[LAK on r2SCAN geometries] AlP (F-43m) with a substitutional silicon concentration of 1.5×10²¹ cm⁻³ (6.25% of the phosphorus sublattice), periodic array of neutral dopants, at the undoped r2SCAN lattice, no spin-orbit coupling (remark: not checked against measurements; its carriers are neither clearly free nor bound; the valence band edge is ill-defined): Si p level centre in the valence band, measured from the valence-band maximum = -0.08 eV, bottom of the Si p level in the valence band (above the valence band edge) = -0.21 eV, upper bound of the Si p resonance in the valence band relative to the VBM = 0.02 eV, occupancy of the Si-derived p level in the VB = 100 %, share on Si of the Si p level in the valence band = 29 %